Computed values

We ran r2SCAN meta-GGA on Ag-doped Σ3 (112)[1-10] symmetric tilt grain boundary in bcc W (lowest-energy site, one solute atom per 0.74 nm²) and found that its shortest Ag-W distance from the solute is 2.71 Å, its Bader charge of the Ag solute is -0.55 e and its Voronoi volume of the Ag solute is 16.6 Å³.